Calculated properties

r2SCAN + a Boltzmann size-effect model gives Ti3B4 (space group Immm) ((001) top surface, current in that plane and perpendicular to [100], single crystal with fully diffuse surfaces) (remark: not checked against measurements; its bulk resistivity comes from a calculation that missed its lab check) a thin-film resistivity at 295 K (5 nm thick) of 33.2 μΩ cm, a thin-film resistivity at 295 K (10 nm thick) of 25.3 μΩ cm and a thin-film resistivity at 295 K (20 nm thick) of 20.9 μΩ cm.

DFT-r2SCAN predicts that one fluorine atom introduced into the amorphous TaN structure (strongest binding site in one cell, Ta neighbor distances 2.11/2.12/2.49 Å) (remark: a learned potential made the glass) has a Bader charge of F of -0.80 e, a rough partial volume of F of 9.4 Å³ and a largest displacement of a host atom (one of N) of 1.25 Å.